Relaxed structures from a DFT study of CO2 adsorbed on hydroxylated bixbyite In2O3(111), with 3.4 bridging OH per nm²

They can include metastable forms and reference structures, such as a clean host or a free molecule. Learned potentials proposed many of the starting structures, and made any amorphous part.

A slab (CH12In48O80), relaxed in r2SCAN+rVV10 with the first 49 atoms held:
141
Lattice="14.3236 0 0 -7.1618 12.4046 0 0 0 28" pbc="T T F"
H 4.276 0.312 5.001
H 11.913 3.546 5
H 5.291 8.563 5
H 0.086 6.326 5.257
H -1.729 9.163 5.256
H 1.632 9.319 5.257
O 4.125 0.157 5.938
O 12.12 3.493 5.937
O 5.232 8.755 5.94
O -0.043 6.332 6.211
O 1.694 9.202 6.211
O -1.659 9.272 6.21
O 3.449 5.996 6.622
O -3.696 6.417 6.621
O 0.241 12.394 6.621
O 8.838 3.029 6.812
O 5.363 3.233 6.812
O 7.277 6.14 6.812
O 10.528 0.131 6.859
O 2.008 3.218 6.858
O 8.942 9.053 6.859
In -1.904 5.331 7.169
In 3.492 8.091 7.17
In -1.595 11.385 7.169
In 3.666 1.933 7.328
In 7.031 1.986 7.265
In 10.812 2.209 7.328
In 9.084 5.096 7.264
In 5.364 5.319 7.264
In 7 8.26 7.328
In -0.003 8.269 7.389
In 1.7 5.216 7.525
In -3.497 8.32 7.525
In 1.79 11.269 7.525
In 0.347 2.245 7.673
In -5.394 10.978 7.673
In 5.04 11.583 7.672
O 1.87 0.644 7.817
O 12.826 1.298 7.816
O 6.782 10.46 7.818
O -0.257 4.351 8.133
O 3.517 10.007 8.134
O -3.268 10.448 8.133
O 5.279 0.783 8.196
O 11.002 4.181 8.196
O 5.197 7.437 8.195
O -1.653 7.294 8.305
O 1.667 7.327 8.305
O -0.021 10.185 8.306
O 7.32 2.219 9.339
O 5.474 4.945 9.329
O 8.71 5.213 9.325
O 10.547 1.833 9.524
O 3.485 2.354 9.508
O 7.457 8.219 9.536
O 1.943 4.888 9.68
O -3.893 8.29 9.701
O 1.938 11.633 9.691
O 0.289 2.02 9.841
O -5.557 11.141 9.839
O 5.237 11.645 9.847
In 2.057 0.878 10.15
In 5.432 1.279 10.206
In 12.537 1.341 10.169
In 10.499 4.03 10.196
In 5.58 7.078 10.206
In 6.883 10.197 10.152
In 0.004 4.14 10.308
In -3.547 10.346 10.315
In 3.544 10.334 10.339
In 7.171 4.135 10.376
In 3.821 4.225 10.434
In 0.201 10.478 10.403
In 8.769 1.187 10.477
In 1.783 6.941 10.471
In 8.918 6.992 10.484
In -2.041 7.412 10.474
O -0.279 6.248 10.763
O 3.9 0.006 10.909
O -1.932 3.378 10.945
O 1.8 9.08 10.893
O 5.183 9.053 10.931
O -1.603 9.544 10.899
O 10.828 5.911 11.083
O 3.773 6.429 11.092
O -0.272 12.398 11.181
O 5.617 3.027 11.373
O 8.892 3.328 11.386
O 7.025 6.054 11.388
O 12.632 0.923 12.308
O 1.642 0.997 12.295
O 7.173 10.498 12.299
O 3.349 4.06 12.437
O -3.975 10.28 12.434
O 9.102 0.856 12.48
O 0.281 3.938 12.473
O 9.088 7.485 12.521
O 3.593 10.631 12.536
O -1.898 7.524 12.716
O 1.552 6.922 12.773
In -0.317 6.022 12.953
In -1.679 3.027 13.106
In 2.255 8.979 13.066
In 5.424 9.416 13.101
In -3.682 12.395 13.068
In -0.008 0.014 13.21
In 3.553 6.009 13.311
In 10.703 6.263 13.251
In -2.105 9.552 13.264
O 0.243 9.831 13.317
In 7.247 0.12 13.378
In 5.229 3.177 13.445
In 10.796 0.16 13.492
In 1.898 2.943 13.458
In 8.983 2.962 13.466
In 7.315 6.295 13.467
In 8.748 9.339 13.461
O 3.98 8.034 13.723
O -1.81 11.646 13.671
O -1.968 5.014 13.78
O 7.051 2.189 13.907
O 9.003 5.058 13.896
O 5.519 5.222 13.88
O 3.673 1.859 14.04
O 10.896 2.251 14.034
O 6.98 8.315 14.063
O 0.02 1.951 14.394
O -5.526 11.448 14.402
O 5.452 11.462 14.405
O -3.81 8.527 14.556
C 0.215 9.38 14.603
O 2.224 4.767 14.677
O 1.805 12.053 14.695
O 1.346 9.125 15.112
O -0.914 9.207 15.123
H -0.132 1.96 15.346
H 1.766 11.324 15.325
H 5.519 11.336 15.358
H -5.465 11.574 15.355
H -3.627 8.59 15.5
H 2.307 4.793 15.633

A slab (CH12In48O80), relaxed in r2SCAN+rVV10 with the first 49 atoms held:
141
Lattice="14.3236 0 0 -7.1618 12.4046 0 0 0 28" pbc="T T F"
H 4.276 0.312 5.001
H 11.913 3.546 5
H 5.291 8.563 5
H 0.086 6.326 5.257
H -1.729 9.163 5.256
H 1.632 9.319 5.257
O 4.125 0.157 5.938
O 12.12 3.493 5.937
O 5.232 8.755 5.94
O -0.043 6.332 6.211
O 1.694 9.202 6.211
O -1.659 9.272 6.21
O 3.449 5.996 6.622
O -3.696 6.417 6.621
O 0.241 12.394 6.621
O 8.838 3.029 6.812
O 5.363 3.233 6.812
O 7.277 6.14 6.812
O 10.528 0.131 6.859
O 2.008 3.218 6.858
O 8.942 9.053 6.859
In -1.904 5.331 7.169
In 3.492 8.091 7.17
In -1.595 11.385 7.169
In 3.666 1.933 7.328
In 7.031 1.986 7.265
In 10.812 2.209 7.328
In 9.084 5.096 7.264
In 5.364 5.319 7.264
In 7 8.26 7.328
In -0.003 8.269 7.389
In 1.7 5.216 7.525
In -3.497 8.32 7.525
In 1.79 11.269 7.525
In 0.347 2.245 7.673
In -5.394 10.978 7.673
In 5.04 11.583 7.672
O 1.87 0.644 7.817
O 12.826 1.298 7.816
O 6.782 10.46 7.818
O -0.257 4.351 8.133
O 3.517 10.007 8.134
O -3.268 10.448 8.133
O 5.279 0.783 8.196
O 11.002 4.181 8.196
O 5.197 7.437 8.195
O -1.653 7.294 8.305
O 1.667 7.327 8.305
O -0.021 10.185 8.306
O 7.313 2.25 9.326
O 5.449 4.946 9.328
O 8.72 5.214 9.328
O 10.551 1.844 9.524
O 3.48 2.342 9.525
O 7.447 8.219 9.526
O 1.942 4.878 9.689
O -3.906 8.28 9.69
O 1.959 11.645 9.69
O 0.29 2.019 9.848
O -5.559 11.139 9.848
O 5.258 11.646 9.849
In 2.056 0.872 10.169
In 5.414 1.284 10.205
In 12.535 1.345 10.168
In 10.504 4.052 10.206
In 5.563 7.073 10.205
In 6.885 10.187 10.168
In 0 4.136 10.313
In -3.58 10.332 10.314
In 3.569 10.335 10.318
In 7.161 4.137 10.365
In 8.759 1.201 10.457
In 3.82 4.216 10.461
In 1.786 6.92 10.45
In 8.903 6.989 10.462
In -2.056 7.394 10.456
In 0.266 10.492 10.456
O -0.294 6.248 10.773
O 1.886 9.019 10.767
O -1.604 9.531 10.776
O -1.934 3.385 10.948
O 5.189 9.041 10.949
O -3.265 12.384 10.947
O 6.875 0.053 11.128
O 10.844 5.933 11.133
O 3.766 6.423 11.13
O 5.603 3.041 11.376
O 8.888 3.332 11.373
O 6.994 6.035 11.375
O 12.648 0.939 12.312
O 1.651 0.978 12.314
O 7.182 10.485 12.311
O 9.135 0.847 12.457
O 0.267 3.942 12.491
O 3.329 4.068 12.462
O 9.026 7.488 12.463
O -3.877 10.2 12.492
O 3.586 10.652 12.506
O 1.496 6.964 12.795
O -1.856 7.625 12.807
O 0.377 10.22 12.798
In 2.092 9.058 12.944
In -0.346 6.028 12.954
In -1.76 9.691 12.957
In -1.693 3.053 13.11
In 5.362 9.414 13.11
In -3.67 12.342 13.11
In 7.16 12.403 13.216
In 7.335 0.007 13.322
In 3.509 6.046 13.324
In 10.655 6.349 13.327
In 8.966 2.958 13.443
In 5.24 3.161 13.449
In 7.285 6.289 13.449
In 10.837 0.176 13.458
In 1.896 2.93 13.463
In 8.753 9.298 13.464
O -2.005 5.054 13.775
O 3.794 8.135 13.776
O -1.779 11.617 13.773
O 7.06 2.119 13.896
O 8.961 5.051 13.89
O 5.475 5.23 13.892
O 3.68 1.836 14.041
O 10.89 2.269 14.041
O 6.914 8.3 14.04
O 0.029 1.939 14.404
O -5.498 11.406 14.404
O 5.46 11.458 14.395
O 2.184 4.779 14.698
O -4.109 8.127 14.698
O 1.94 11.965 14.761
H 5.473 11.307 15.347
H -0.112 1.943 15.357
H -5.428 11.518 15.358
H 9.04 0.04 15.594
H 2.372 4.739 15.64
H -4.23 7.983 15.64
O 1.664 9.063 15.629
C 2.641 9.535 16.051
O 3.603 9.986 16.512
